wurtzite AlSb (space group P6_3mc) by DFT-LDA -> calculated minimum direct band gap 1.051 eV [observed: AlSb (F-43m): smallest direct gap = 2.22 eV (300 K, optical)]